Simulation summary

Mg₄GeSiO₈ (P3m1, no. 156) (uniaxial [0001] strain of +1.6%) was studied in PET-MAD-S 1.6 (machine-learned potential), where its atomic volume equals 11 Å^3/atom.

An ultrathin sheet of TaSe₂ was studied in PBEsol, where its WF equals 5.4 eV.

MnPSe3 (C2/m) was studied in rev-vdW-DF2, where its average Se-site bond length (first coordination sphere) equals 2.240 Å.

TiNi₄Al (F4̄3m, no. 216) was studied in r2SCAN, where its atomic volume equals 12 Å^3/atom.

Al4P2BiSb (Pmm2) (+1.2% uniaxial strain along [010]) was studied in MACE-MPA-0 (machine-learned potential), where its ΔE vs. the undeformed cell equals 0.769 meV/atom and its uniaxial stress (+ tensile, − compressive) equals 0.806 GPa.

InNi₂Sb (P6̄m2, no. 187) was studied in PBE, where its crystal density equals 8.335 g/cm3, its avg. NN distance rNN equals 2.564 Å, its unit-cell parameter a equals 3.983 Å, its c lattice constant equals 5.132 Å and its mean Ni-site bond distance (CN = 8) equals 2.617 Å.

GaN (Fm3̄m, no. 225) (lattice fixed to that of ScN) was studied in PBE, where its bulk modulus B equals 85 GPa. Experiment gives GaN (NaCl type, Fm-3m) a bulk modulus of 208 GPa (high-pressure phase, equation-of-state fit, high-pressure X-ray diffraction).

Within PBE, In₂Al₃AsSb₄ (Imm2, no. 44) is found to have a mh* (harmonic average over directions) of 0.071 m₀.

MgZn₆O₇ (R3m, no. 160) (+2% isotropic strain within the (0001) plane) was studied in SevenNet-0+D3(BJ) (machine-learned potential), where its atomic volume equals 12 Å^3/atom.

Hg₂SSe (R3̄m, no. 166) was studied in PET-OMAD-S (machine-learned potential), where its bulk modulus B equals 78 GPa.

Within PBE, Sr₂Hg₄TlIn (R3̄m, no. 166) (remark: doubtful: it includes the strain energy of another functional's geometry) is found to have a ΔEf of -0.4 eV atom⁻¹.

Within r2SCAN, an ultrathin sheet of ZnO is found to have an electron affinity χ of 3.4 eV.

Within PBE, Si₆C₅Ge (Cm, no. 8) (+1% isotropic strain within the (001) plane) is found to have a longest C–neighbour distance in the first coordination sphere of 2.049 Å and a lattice strain perpendicular to the (001) planes of -0.281 %.

Ta₂WMoP₄ (P3m1, no. 156) was studied in PET-OMat-S (machine-learned potential) (remark: without LO-TO splitting), where its highest optical phonon frequency at Γ equals 437 1/cm.

An ultrathin sheet of ZrS₂ was studied in revPBE, where its electron affinity χ equals 5.2 eV.

Within PBE, rock-salt HfC (Fm-3m) is found to have an atomic volume of 13 Å^3/atom.